InGaZnO4 (amorphous, quench rate = 270 K/ps), O atom (neighbours Ga at 1.83 Å (which has 4 O), In at 2.10 Å (4 O), In at 2.19 Å (4 O); 2.53 Å from the defect) at interstitial H (charge -1; as H on metal; nearest metals Ga at 1.7 Å, In at 2.0 Å, In at 2.7 Å, Ga at 3.1 Å and Ga at 3.1 Å); HSE06 on r2SCAN geometries (remark: such values missed their lab check; a learned potential made the glass; usually not the lowest form at this charge); oxygen-17 quadrupolar coupling C_Q 5.34 MHz; quadrupolar asymmetry parameter ηQ 0.20